Task: estimate the r2SCAN+D3(BJ) result for C6H3I3 in P212121 (at 1.5 GPa).
Answer: hole effective mass mh* harmonically averaged over directions 1.287 m_e

Q: What does rMS-RPBEl give for Bi2MoO6 in I-42m?
A: The ΔHf is -1.34 eV/atom.

Q: What does r²SCAN give for NbMnIrAl in F-43m?
A: The ν (Hill average) is 0.273, the isotropic aggregate VP is 6.188 km s⁻¹, the polycrystalline transverse sound velocity is 3.457 km s⁻¹ and the Debye temperature from elastic constants is 474.3 K.

Task: estimate the r2SCAN+D3(BJ) result for W3VS8 in P-6m2.
Answer: DOS within ~0.4 eV of EF 0.103 states/eV per atom, spin polarisation near the Fermi level -49.92 % and largest local spin magnetic moment μ_spin 0.949 Bohr magnetons

Task: estimate the PET-OMat-S (machine-learned potential) result for Ba2AgAl in R3m.
Answer: bulk modulus B 23 GPa

Q: What does r²SCAN give for Pb2SnZnSe4 in Pm?
A: The crystal density is 5.832 g/cm^3, the mean nearest-neighbor separation is 2.673 Å, the lattice constant a is 6.221 Å, the lattice parameter b is 4.167 Å, the c-axis lattice parameter is 10.07 Å and the lattice parameter β (conventional cell) is 94.42 °.

Q: What does HSE06 give for TaAg8 in I4/mmm?
A: The calculated electronic band gap is 0.00 eV.

Task: estimate the GGA-PBEsol result for Zr2S in P63/mmc.
Answer: average volume per atom 19.7 Å^3/atom

Q: What does r²SCAN give for Ti3GaC in Pm-3m?
A: The lattice constant a is 4.146 Å, the crystal density is 5.250 g/cm^3, the mean nearest-neighbor separation is 2.245 Å, the minimum first-shell distance around Ti is 2.073 Å and the d_max from Ti to its first coordination shell is 2.073 Å.

Task: estimate the r²SCAN result for Pd5Sn in Pmmn.
Answer: ΔHf -0.36 eV/atom

Q: What does PBEsol+D3 give for InGaO3 II (remark: doubtful: it includes the strain energy of another functional's geometry)?
A: The ΔHf is -1.87 eV/atom.

Q: What does r2SCAN-L give for PtAg3 in Pm-3m?
A: The DOS within ~0.2 eV of EF is 0.263 states/eV per atom and the Fermi velocity averaged over the Fermi surface is 9.138 10⁵ m/s.

Q: What does HSE06 give for magnetite (Fe3O4) in Fd-3m (under uniaxial strain of +2% in the [110] direction, other dimensions fixed)?
A: The largest local spin magnetic moment μ_spin is 4.045 Bohr magnetons.
In experiments on unstrained Fe3O4 (Fd-3m), the ordered moment is 3.82 μB (for Fe, A site, polarized neutron diffraction).

Task: estimate the PET-MAD-S 1.6 (machine-learned potential) result for Pb4GeS5 in I4 (remark: without LO-TO splitting).
Answer: highest Γ-point phonon frequency 248 1/cm

Q: What does SOGGA11 give for chalcopyrite CuBSe2?
A: The lowest photon energy hν with α ≥ 10 μm⁻¹ is 2.382 eV, the reflectivity at 589 nm is 36.05 %, the index of refraction at 589 nm is 4.003, the optical constant k at λ = 589 nm is 0.092, the index of refraction at 193 nm is 2.565 and the optical constant k at λ = 193 nm is 2.301.

Task: estimate the PET-OMat-S (machine-learned potential) result for PbCdS2 in R-3m (at 1.5 GPa).
Answer: average volume per atom 23.3 Å^3/atom

Task: estimate the MGGAC result for Y2Mn3FeSi4 in P-4m2.
Answer: magnetic moment per atom 0.86 μB/atom

Q: What does HSE06 give for SnMoSe4 in I41md (remark: doubtful: it includes the strain energy of another functional's geometry)?
A: The ΔHf is -0.22 eV/atom.

Q: What does GGA-PBEsol give for ZnHgSSe in P2/m?
A: The average volume per atom is 19.6 Å^3/atom.

Task: estimate the GGA-PBEsol result for Fe2PbSi in P4/mmm.
Answer: average volume per atom 14.8 Å^3/atom

Task: estimate the GGA-PBEsol result for MgMnCu4Al2 in P4/mmm (remark: not the ground state).
Answer: reflectivity at 589 nm 57.73 %, index of refraction at 589 nm 2.414, optical constant k at λ = 589 nm 3.345, index of refraction at 193 nm 0.993 and optical constant k at λ = 193 nm 2.014

Q: What does LDA give for Zr5WZn2 in I4/mmm?
A: The DOS within ~0.2 eV of EF is 1.089 states/eV per atom.

Task: estimate the GGA-PBEsol result for CdSnAs2 in Ama2 (-0.75% biaxial strain parallel to (001)).
Answer: DOS within ~0.4 eV of EF 0.133 states/eV per atom, E(ε) − E(0) 0.663 meV/atom and mean in-plane stress σ∥ (positive = tensile) -0.460 GPa

Task: estimate the r2SCAN+rVV10 result for InSbSSe2 in P3m1.
Answer: average volume per atom 25.4 Å^3/atom